Simulation summary

Task: estimate the r²SCAN result for Y2Ni4InSi3 (P-4m2).
Answer: mean Bader basin volume (Y) 14.7 Å³, mean Bader basin volume (Ni) 15.2 Å³, mean Bader basin volume (In) 17.8 Å³ and mean Bader basin volume (Si) 16.4 Å³